DFT results

Ni$_2$Rh$_5$Ir$_2$ (space group P$\bar{1}$) / r2SCAN / nickel 3d density of states at the Fermi energy per eV per nickel atom: 1.07 / rhodium 4d density of states at the Fermi energy per eV per rhodium atom: 1.19 / iridium 5d density of states at the Fermi energy per eV per iridium atom: 1.09
La6AuAl2 (space group P-62m) / r2SCAN / lanthanum 5d density of states at the Fermi energy per eV per lanthanum atom: 1.16 / lanthanum 4f density of states at the Fermi energy per eV per lanthanum atom: 0.14 / gold 5d density of states at the Fermi energy per eV per gold atom: 0.060 / aluminum 3p density of states at the Fermi energy per eV per aluminum atom: 0.80
ZrTa4Ru5 (space group P4/mmm) / r2SCAN / zirconium 4d density of states at the Fermi energy per eV per zirconium atom: 0.90 / tantalum 5d density of states at the Fermi energy per eV per tantalum atom: 0.74 / ruthenium 4d density of states at the Fermi energy per eV per ruthenium atom: 0.51
Ni$_4$Pt$_5$ (space group I4/mmm) / r2SCAN / nickel 3d density of states at the Fermi energy per eV per nickel atom: 0.68 / platinum 5d density of states at the Fermi energy per eV per platinum atom: 0.49
CoRh$_2$Pt$_3$ (space group P2$_1$/m) / r2SCAN / cobalt 3d density of states at the Fermi energy per eV per cobalt atom: 0.68 / rhodium 4d density of states at the Fermi energy per eV per rhodium atom: 1.21 / platinum 5d density of states at the Fermi energy per eV per platinum atom: 0.69
L12 YPt$_3$ (space group Pm$\bar{3}$m) / r2SCAN / yttrium 4d density of states at the Fermi energy per eV per yttrium atom: 0.27 / platinum 5d density of states at the Fermi energy per eV per platinum atom: 0.74
ScHfRh (space group P4/nmm) / r2SCAN / scandium 3d density of states at the Fermi energy per eV per scandium atom: 0.49 / hafnium 5d density of states at the Fermi energy per eV per hafnium atom: 0.56 / rhodium 4d density of states at the Fermi energy per eV per rhodium atom: 0.41
MgTi$_5$ (space group Cm) / r2SCAN / titanium 3d density of states at the Fermi energy per eV per titanium atom: 0.92